Computed values

HfRuSn (F-43m) | vdW-DF3-opt1 (remark: without LO-TO splitting) | highest-frequency Γ mode without LO–TO splitting: 160 cm-1
Ba2MgSeO6 (Fm-3m) | HSE | electron effective mass: 0.34 m₀
Sn3MgO4 (Amm2) | HSE | calculated lowest direct band-gap energy E_dir: 2.964 eV | harmonic mean of the directional hole effective masses: 0.732 m₀
ordered Y3ZnAl0.5In1.5 (I4mm) | HISS | density of states N(E) averaged over approximately E_F ± 0.4 eV: 0.409 states/eV per atom
ordered HgS0.25Se0.25Te0.5 (I-42m), [110] axis strained uniaxially by -2.4% | HSE | strain energy: 2.501 meV per atom | tension-positive uniaxial stress: -1.100 GPa
WTi3 (Cmmm) | r²SCAN | crystal density: 8.163 g/cc | average nearest-neighbor distance: 2.724 angstrom | lattice parameter a: 3.148 angstrom | cell length b: 4.608 angstrom | lattice constant c: 9.183 angstrom | mean bond length between the Ti site and its 8 nearest neighbours: 2.801 angstrom
Ag2InBS4 (I-4), +3% biaxial strain in the (001) plane, other dimensions held | GGA-PBEsol | lowest zone-center optical phonon frequency (negative if imaginary): 33.50 cm-1
La2InGa3Al4 (Amm2), -1.6% uniaxial strain along [001] | r²SCAN | lattice parameter a: 6.231 angstrom | cell length b: 6.192 angstrom | lattice constant c: 11.00 angstrom | crystal density: 5.555 g/cc | average nearest-neighbor distance: 2.729 angstrom | smallest first-neighbour distance of indium: 2.663 angstrom
ZrAgAu (I4mm), at the lattice parameters of TiAgAu | LDA+SOC | calculated bandgap energy: 0.0 eV
ScZrRuRh (P4mm) | GGA-PBEsol | volume: 17 A^3/atom
Fe2Ga2Ge (P-3m1) | r²SCAN (remark: not the ground state) | formation enthalpy: 0.0 eV per atom
RuPdZn2 (P4/mmm) | r²SCAN | ρ_0λ within the basal plane: 7.758 10⁻¹⁶ Ω m² | c-axis resistivity scaling figure of merit (ρ_0λ): 8.022 10⁻¹⁶ Ω m²
ordered Cs0.75Rb0.25CaAs0.5Sb0.5 (I4mm) | LDA | harmonic mean of the directional hole effective masses: 0.973 m₀ | E_mix (ref. Cs2Ca2AsSb and Rb2Ca2AsSb, both P4mm): -0.371 meV per atom
corundum V2O3 (R-3c), -2% equibiaxial strain in (10-10) | HSE (remark: doubtful) | strain energy: 8.682 meV per atom | avg. in-plane stress (+ = tension): -6.758 GPa
RbKIn2PbSn (Imm2) | LDA (remark: doubtful: it includes the strain energy of another functional's geometry) | E_mix (ref. Rb2In2PbSn and K2In2PbSn, both P4mm): 1.621 meV per atom
chalcopyrite NaPN2 (I-42d) | GGA-PBEsol | formation enthalpy: -0.7 eV per atom
Cs2SnBrCl3I2 (Fmm2), +2% equibiaxial strain in (100) | r²SCAN | lowest zone-center optical phonon frequency (negative if imaginary): 11.20 cm-1 | orientationally averaged electronic relative permittivity ε_r,∞: 3.242 | polarization-averaged long-wavelength refractive index: 1.801
MnFe2 (Cmcm), +2.4% biaxial strain in the (100) plane | HSE | calculated bandgap energy: 0.0 eV
TiTa3 (C2/m) | SevenNet-l3i5 (machine-learned potential) | volume: 18 A^3/atom
ordered Mo0.25W0.75S2 (P-6m2) | r2SCAN+rVV10 (remark: without LO-TO splitting) | highest-frequency Γ mode without LO–TO splitting: 452 cm-1
Li3Tl2Br5 (C2/m), +1% biaxial strain in the (001) plane | DD-r2SCANH+SOC | calculated lowest direct band-gap energy E_dir: 5.069 eV
In2Al2N3As (Cmm2) | MS1 | formation enthalpy: -0.3 eV per atom
Sc2NiAs (Amm2) | SCAN+rVV10 | density of states N(E) averaged over approximately E_F ± 0.2 eV: 0.518 states/eV per atom | average band velocity magnitude at E_F: 3.106 10⁵ m/s
ScO2 (P-1), +3% [001] uniaxial strain, lateral dimensions fixed | WC | density of states N(E) averaged over approximately E_F ± 0.2 eV: 0.323 states/eV per atom